Calculated properties

We ran ensemble Monte Carlo (on r2SCAN's valleys corrected by HSE06) on LiBeP in #160 and found that its fall of the electrons' velocity between the field of its maximum and twice that field is 11 %, its maximum drift velocity of electrons is 1.57 10⁷ cm/s, its field at which electrons reach 90% of their maximum velocity is 150 kV/cm, its electron mobility along the field by Monte Carlo is 350 cm²/(V s), its mean energy of electrons at 100 kV/cm is 0.074 eV and its mean velocity of electrons over their first 50 nm at 100 kV/cm is 1.18 10⁷ cm/s.